Simulation summary

formula & symmetry & system & method & Ag vacancy migration barrier [eV] \\
\hline
AgCl & P63/mmc & ion: Ag, by: vacancy, directions: 1 & r2SCAN+rVV10 (on a learned potential's structures, which DFT didn't relax again where its forces were small, with any size correction from that potential's own relaxations) & 0.12 \\